First-principles data

At the rev-vdW-DF2 level, the reaction RhO(Cp)* → RhO* + (Cp)* on Rh(211) (remark: the saddle has no imaginary mode on a rigid slab) shows a length of the breaking Rh-C bond in the transition state of 3.51 Å, a q<sub>ads</sub>(TS), net Bader charge of -0.63 e and a zero-point vibrational energy correction to the forward reaction barrier of 0.00 eV.